Calculated properties

ordered In0.25Ga0.75As0.75Sb0.25 [P3m1, No. 156] / PBEsol / cell volume per atom: 25.6 Å³ per atom
CoNiCu3 [Fmm2, No. 42], Fmm2 ordered phase / PET-OMat-S (machine-learned potential) / cell volume per atom: 11.4 Å³ per atom
Na2ZnSiTe4 [I-4, No. 82] / PBEsol / hole effective mass (harmonic mean over directions): 0.387 m₀
Cs2SrZn2S4 [C2/m] / PBEsol / E_form: -1.28 eV/atom